Simulation summary

At the HSE level, Os on Hf's site in monoclinic HfO2 in P21/c (net spin 1 μB at charge -3 and 0 μB at charge -4, in a metastable form at charge -3) (remark: one charge is never the lowest (negative U); the host also self-traps holes; such energies were too low in their lab check) shows a vertical transition energy for radiative hole capture, initial charge state -4 of 3.37 eV and an E_opt (vertical), hole photoionization to the valence band from charge -3 of 5.25 eV.
At the r²SCAN level, a Zn substitutional on Si (Zn_Si) in beta-Si₃N₄ (net spin 1 μB at charge -1 and 0 μB at charge -2) (remark: such energies were too low in their lab check) shows a vertical photoluminescence energy for electron capture at charge -1 of 3.26 eV and an E_opt (vertical), hole photoionization to the valence band from charge -1 of 1.73 eV.